We ran ωB97M-V//ωB97X-D3(BJ) on the gas-phase dissociation SiF3(O2CH)⁻ → SiF3⁻ + O2CH (remark: not checked against measurements) and found that its dissociation energy D_0 is 3.42 eV. We ran ωB97M-V//ωB97X-D3(BJ) on the fragmentation pathway [IrFCl]⁺ → IrF + [Cl]⁺ (gas phase) (remark: not checked against measurements; includes a large, rough spin-orbit shift) and found that its dissociation energy D_0 is 6.76 eV.